Simulation summary

trigonal ordered In₀.₅Ga₀.₅N (No. 156), neutral Ga vacancy (V_{Ga}) (site 1 of 3), 36-atom cell, from the pure elements by MACE-MPA-0 (machine-learned potential) -> formation energy 6.08 eV